Ni$_{2}$B (space group I4/mcm) was studied in r2SCAN, where its 450 nm reflectance equals 60 %, its 550 nm reflectance equals 53 %, its 633 nm reflectance equals 54 % and its 650 nm reflectance equals 54 %.
Co$_{3}$Si (space group Fm$\bar{3}$m) was studied in r2SCAN, where its 450 nm reflectance equals 48 %, its 550 nm reflectance equals 64 %, its 633 nm reflectance equals 50 % and its 650 nm reflectance equals 49 %.
Ta$_{5}$W$_{4}$Zn (space group P4/mmm) was studied in r2SCAN, where its 450 nm reflectance equals 50 %, its 550 nm reflectance equals 55 %, its 633 nm reflectance equals 56 % and its 650 nm reflectance equals 57 %.
Within r2SCAN, ScZrPt$_{2}$ (space group Cmcm) is found to have a 450 nm reflectance of 38 %, a 550 nm reflectance of 51 %, a 633 nm reflectance of 54 % and a 650 nm reflectance of 55 %.
LiPdPb (space group P6$_{3}$/mmc) was studied in r2SCAN, where its 450 nm reflectance equals 55 %, its 550 nm reflectance equals 58 %, its 633 nm reflectance equals 75 % and its 650 nm reflectance equals 77 %.
Within r2SCAN, Nb$_{2}$PdAl$_{3}$ (space group P6$_{3}$/mmc) is found to have a 450 nm reflectance of 52 %, a 550 nm reflectance of 54 %, a 633 nm reflectance of 54 % and a 650 nm reflectance of 54 %.
ScPd$_{8}$Ag$_{2}$ (space group C2/m) was studied in r2SCAN, where its 450 nm reflectance equals 58 %, its 550 nm reflectance equals 61 %, its 633 nm reflectance equals 61 % and its 650 nm reflectance equals 61 %.
ScTi3Sn2C2 (space group P3m1) was studied in r2SCAN, where its 450 nm reflectance equals 46 %, its 550 nm reflectance equals 51 %, its 633 nm reflectance equals 51 % and its 650 nm reflectance equals 51 %.
Sc$_{2}$InN (space group P6$_{3}$/mmc) was studied in r2SCAN, where its 450 nm reflectance equals 41 %, its 550 nm reflectance equals 49 %, its 633 nm reflectance equals 52 % and its 650 nm reflectance equals 51 %.
Within r2SCAN, Ta2FeB2 (space group Immm) is found to have a 450 nm reflectance of 44 %, a 550 nm reflectance of 49 %, a 633 nm reflectance of 50 % and a 650 nm reflectance of 50 %.
Within r2SCAN, La$_{2}$MgZn$_{3}$ (space group P$\bar{3}$m1) is found to have a 450 nm reflectance of 59 %, a 550 nm reflectance of 64 %, a 633 nm reflectance of 65 % and a 650 nm reflectance of 65 %.
Pd$_{2}$PtGe$_{2}$ (space group Cmc2$_{1}$) was studied in r2SCAN, where its 450 nm reflectance equals 48 %, its 550 nm reflectance equals 55 %, its 633 nm reflectance equals 58 % and its 650 nm reflectance equals 59 %.
Within r2SCAN, Sc2Mg2Ag2AuZn (space group P-4m2) is found to have a 450 nm reflectance of 39 %, a 550 nm reflectance of 47 %, a 633 nm reflectance of 57 % and a 650 nm reflectance of 60 %.
TiCrGe (space group P-62m) was studied in r2SCAN, where its 450 nm reflectance equals 53 %, its 550 nm reflectance equals 53 %, its 633 nm reflectance equals 54 % and its 650 nm reflectance equals 54 %.
Within r2SCAN, Pd$_{5}$PtAu$_{2}$ (space group Pbam) is found to have a 450 nm reflectance of 63 %, a 550 nm reflectance of 66 %, a 633 nm reflectance of 70 % and a 650 nm reflectance of 71 %.
Within r2SCAN, alpha-ZrSi is found to have a 450 nm reflectance of 44 %, a 550 nm reflectance of 48 %, a 633 nm reflectance of 52 % and a 650 nm reflectance of 53 %.
SrPdCuZn$_{2}$ (space group Imm2) was studied in r2SCAN, where its 450 nm reflectance equals 59 %, its 550 nm reflectance equals 66 %, its 633 nm reflectance equals 73 % and its 650 nm reflectance equals 73 %.
Ni$_{2}$RhAl$_{3}$ (space group P4/mmm) was studied in r2SCAN, where its 450 nm reflectance equals 40 %, its 550 nm reflectance equals 41 %, its 633 nm reflectance equals 49 % and its 650 nm reflectance equals 52 %.
Within r2SCAN, Y$_{6}$GeAs$_{5}$ (space group C2/m) is found to have a 450 nm reflectance of 31 %, a 550 nm reflectance of 31 %, a 633 nm reflectance of 33 % and a 650 nm reflectance of 33 %.
Within r2SCAN+rVV10, Sr$_{4}$Rh$_{2}$CuZn (space group P$\bar{6}$m2) is found to have a 450 nm reflectance of 45 %, a 550 nm reflectance of 51 %, a 633 nm reflectance of 46 % and a 650 nm reflectance of 45 %.
CuTe (space group C2/m) was studied in r2SCAN, where its 450 nm reflectance equals 35 %, its 550 nm reflectance equals 40 %, its 633 nm reflectance equals 42 % and its 650 nm reflectance equals 42 %.
SrMgPt2Al2 (space group P-3m1) was studied in r2SCAN, where its 450 nm reflectance equals 32 %, its 550 nm reflectance equals 67 %, its 633 nm reflectance equals 59 % and its 650 nm reflectance equals 59 %.
LaAu2Ga2 (space group P4/nmm) was studied in r2SCAN, where its 450 nm reflectance equals 46 %, its 550 nm reflectance equals 59 %, its 633 nm reflectance equals 58 % and its 650 nm reflectance equals 58 %.
Within r2SCAN, Ca$_{2}$Ag$_{3}$InGa$_{4}$ (space group P$\bar{4}$m2) is found to have a 450 nm reflectance of 48 %, a 550 nm reflectance of 55 %, a 633 nm reflectance of 65 % and a 650 nm reflectance of 68 %.